Computed values

tetragonal rubidium [I41/amd] was studied in r2SCAN, where its mean Bader basin volume V_Bader of Rb equals 97.5 Å^3.

monoclinic Bi2Ge2O7 [C2/m] was studied in HSE06, where its computed minimum vertical gap between the valence and conduction bands equals 3.16 eV, its computed electronic band gap Eg with SOC included equals 2.77 eV and its computed smallest direct gap including spin–orbit coupling (SOC) equals 2.77 eV.

Within HSE06, monoclinic Ca2(BO3)Cl [P21/c] is found to have a computed energy band gap of 6.3 eV.

monoclinic Y6BiSe5 [C2/m] was studied in r²SCAN+rVV10, where its formation energy from the elements equals -1.9 eV/atom.

tuite (TCP) was studied in r2SCAN, where its mean Bader basin volume V_Bader of Ca equals 11.6 Å^3, its mean Bader basin volume V_Bader of P equals 2.6 Å^3 and its mean Bader basin volume V_Bader of O equals 13.5 Å^3.

monoclinic Rb3Bi2NpS6 [C2/m] was studied in r²SCAN+rVV10, where its splitting between the top valence band and the next same-spin band equals 0.11 eV.

Within r2SCAN, Cr [Pm-3n] is found to have a Cr 3d electron count per atom (filled states) of 5.2 and a Cr 3d-band center vs. EF (occupied states) of -2.23 eV.

Within r²SCAN+U shifted to the HSE06 gap, monoclinic AgFeMo2O8 [C2/c] is found to have a direct optical absorption onset E_onset at 1 μm⁻¹ of 2.99 eV, a computed absorption onset relative to the band gap of 0.10 eV, a direct optical absorption onset E_onset at 10 μm⁻¹ of 3.74 eV, a 589 nm absorption coefficient due to k-conserving transitions of 0.00 per μm and a photovoltaic efficiency limit of a 0.5 μm film from direct optical transitions of 4.3 %.

monoclinic Mg7Ga2Al2 [C2/m] was studied in r2SCAN, where its CIE L* equals 93, its CIELAB a* (+ red, − green) equals 0.00, its CIELAB yellow-blue coordinate b* equals 0.00 and its C* equals 0.00.

tetragonal Pd7InSe2 [I4/mmm] was studied in r2SCAN, where its Pd 4d electron count per atom (filled states) equals 9.3, its Pd 4d-band center vs. EF (occupied states) equals -2.85 eV, its In 5s electron count per atom (filled states) equals 1.2, its In 5s-band center vs. EF (occupied states) equals -6.19 eV, its In 5p electron count per atom (filled states) equals 1.9 and its In 5p-band center vs. EF (occupied states) equals -3.80 eV.

Within r²SCAN+U, NiV2(NH3)2O6 [Pnma] is found to have a magnetic moment of 0.1 μB per atom.

Within r2SCAN, cubic ScHfZn4 [F-43m] is found to have a saturation magnetization of 0.21 T and a Fermi-level spin polarization of 38 %.

Within r2SCAN, monoclinic lanthanum disilicate [P21/c] is found to have a shear modulus of elasticity of 41.9 GPa, a modulus of elasticity of 112 GPa, a Poisson's ratio (μ) of 0.34, a density ρ of 4.64 g/cm3, a bulk modulus of 111 GPa and an elastic anisotropy (universal index) of 2.3. In the lab, La2Si2O7 (type G (pseudo-orthorhombic, P21/n), P21/c) shows a density of 4.71 g/cm³ (powder, X-ray density).

orthorhombic Ba2VO3F [Pmmn] was studied in r²SCAN+U, where its electron density-of-states effective mass equals 7.6 m_e, its NC (300 K) equals 5.3e+20 cm^-3, its E(next same-spin CB) − E(lowest CB) equals 0.00 eV, its hole effective mass equals 3.9 m_e, its DOS effective mass m*_DOS (holes) equals 6.5 m_e and its effective density of states for holes at room temperature equals 4.2e+20 cm^-3.

Within r2SCAN, cubic Ag4InSn [F-43m] is found to have an incompressibility of 79 GPa.

Within r2SCAN, cubic ZrFe4Al [F-43m] is found to have a volume-normalized absorption cross section of a small nanosphere in water (400–700 nm) of 14 μm²/μm³ and a volume-normalized absorption cross section of a small nanosphere in water (700–1350 nm) of 4.5 μm²/μm³.

tetragonal SrCu4P3 [P4/mmm] was studied in r2SCAN, where its volume-normalized absorption cross section of a small nanosphere in water (400–700 nm) equals 9.3 μm²/μm³ and its volume-normalized absorption cross section of a small nanosphere in water (700–1350 nm) equals 13 μm²/μm³.

Within r2SCAN, tetragonal SrCu2Zn4 [I4/mmm] is found to have a volume-normalized absorption cross section of a small nanosphere in water (400–700 nm) of 17 μm²/μm³ and a volume-normalized absorption cross section of a small nanosphere in water (700–1350 nm) of 4.9 μm²/μm³.

EuCm(PO4)2 [I-4m2] was studied in r2SCAN, where its effective density of states for holes at room temperature equals 1.1e+21 cm^-3, its splitting between the top valence band and the next same-spin band equals 0.00 eV and its absolute energy difference between the majority- and minority-spin VBMs equals 0.50 eV.

orthorhombic CsRbLiI3 [Cmcm] was studied in r²SCAN+rVV10, where its energy above the ground-state hull equals 6 meV/atom, its cohesion energy equals 2.89 eV/atom, its density ρ equals 4.03 g/cm3 and its formation energy E_f calculated with spin–orbit coupling (SOC) equals -1.613 eV/atom.

triclinic C36H34N2NiO6 [P-1] was studied in r²SCAN+rVV10, where its zz component of the N electric-field-gradient tensor in its principal axis system equals -6.98 ×10²¹ V/m², its asymmetry parameter of the electric field gradient at N equals 0.10, its unsigned quadrupole coupling constant (QCC) of N equals 3.45 MHz, its highest NQR transition frequency for N equals 2.67 MHz, its zz component of the Ni electric-field-gradient tensor in its principal axis system equals 3.48 ×10²¹ V/m² and its asymmetry parameter of the electric field gradient at Ni equals 0.83.

Within r2SCAN, orthorhombic LuPdGa2 [Cmcm] is found to have a volume-normalized absorption cross section of a small nanosphere in water (400–700 nm) of 17 μm²/μm³ and a volume-normalized absorption cross section of a small nanosphere in water (700–1350 nm) of 5.6 μm²/μm³.

tetragonal YSc2Al3 [P4/mmm] was studied in r2SCAN, where its elastic tensor component C11 equals 92.7 GPa, its elastic tensor component C12 equals 67.3 GPa, its elastic tensor component C13 equals 63.3 GPa, its elastic tensor component C33 equals 103 GPa, its elastic tensor component C44 equals 86.3 GPa and its elastic tensor component C66 equals 87.1 GPa.

Within r2SCAN, MgPtAuZn [F-43m] is found to have a DOS(EF) of 0.29 per eV per atom.

Within r2SCAN, Ca2YMgS4 [P2/m] is found to have a computed energy band gap of 0.0 eV.

orthorhombic SrCa6Mg5 [Cmmm] was studied in r2SCAN, where its real dielectric function ε1(633 nm) equals -8.2 and its imaginary dielectric function ε2(633 nm) equals 6.5.

hexagonal Mg9Cu2Al3Si7 [P-6] was studied in r2SCAN (remark: metallic, and in good metals electrons carry most of the heat), where its K/μ equals 1.46, its longitudinal sound velocity equals 7.30 km/s, its speed of sound (transverse waves) equals 4.36 km/s, its mean sound velocity vm equals 4.83 km/s, its θD equals 551 K and its theoretical minimum κL equals 1.3 W/m-K.

Within r²SCAN+rVV10, C8H21NO4S [P-1] is found to have a K/μ of 1.91, a longitudinal sound velocity of 3.76 km/s, a speed of sound (transverse waves) of 2.09 km/s, a mean sound velocity vm of 2.33 km/s, a θD of 347 K and a theoretical minimum κL of 1.1 W/m-K.

Within r²SCAN+rVV10 shifted to the HSE06 gap, trigonal CsTlCaCl6 [P312] is found to have a long-wavelength refractive index of 1.69, an optical permittivity ε_opt of 2.86, a n(589 nm) of 1.73, a Δn (long-wavelength limit) of 0.010, a Δn at 589 nm of 0.014 and an Abbe number Vd of 22.

Within r²SCAN+rVV10 shifted to the HSE06 gap, rhombohedral CdGe3Br8 [R-3m] is found to have a long-wavelength refractive index of 2.32, an optical permittivity ε_opt of 5.37, a n(589 nm) of 2.45, a Δn (long-wavelength limit) of 0.078, a Δn at 589 nm of 0.094 and an Abbe number Vd of 13.

Within r2SCAN, CaRh4As3 [P4/mmm] is found to have a volume of 17 Å³/atom.

triclinic CsPb2MnBr8 [P-1] was studied in r²SCAN+U+rVV10, where its zz component of the Mn electric-field-gradient tensor in its principal axis system equals 0.95 ×10²¹ V/m², its asymmetry parameter of the electric field gradient at Mn equals 0.60, its unsigned quadrupole coupling constant (QCC) of Mn equals 7.59 MHz and its highest NQR transition frequency for Mn equals 2.15 MHz.